Task: estimate the PBEsol result for Al2 La1 O6 Y1 (space group #148) (2 + 2 superlattice).
Answer: atomic volume 10.5 Å^3/atom